Computed values

1. Ti8Ga5N4 in P-6m2: DFT-r2SCAN shear modulus 106 GPa, Young modulus 262 GPa
2. Sr$_{12}$Al$_{14}$O$_{32}$Te in I-4, no. 82: DFT-r2SCAN shear modulus 52 GPa, Young modulus 132 GPa
3. Ba$_2$Sc$_2$O$_5$ in Ima2, no. 46: DFT-r2SCAN shear modulus 51 GPa, Young modulus 131 GPa
4. Ru$_2$ZrSi in Fm-3m, no. 225: DFT-r2SCAN shear modulus 113 GPa, Young modulus 292 GPa
5. NbPd$_3$Te in Amm2, no. 38: DFT-r2SCAN shear modulus 32 GPa, Young modulus 79 GPa
6. monoclinic CuNb2O6 in P21/c: DFT-r2SCAN shear modulus 59 GPa, Young modulus 153 GPa
7. Ti$_2$PSe$_2$ in P6$_3$/mmc, no. 194: DFT-r2SCAN shear modulus 26 GPa, Young modulus 64 GPa
8. Co$_5$Ir$_2$ in C2/m, no. 12: DFT-r2SCAN shear modulus 104 GPa, Young modulus 270 GPa
9. BaPt2Sn in P63/mmc: DFT-r2SCAN shear modulus 27 GPa, Young modulus 71 GPa
10. Zn11SnTe8Se4 in P1: r2SCAN+rVV10 shear modulus 18 GPa, Young modulus 48 GPa
11. Cu$_9$Sn$_6$Sb$_2$ in P-3m1, no. 164: r2SCAN+rVV10 shear modulus 25 GPa, Young modulus 70 GPa
12. CaAg2GeSe4 in I-42m: DFT-r2SCAN shear modulus 8 GPa, Young modulus 23 GPa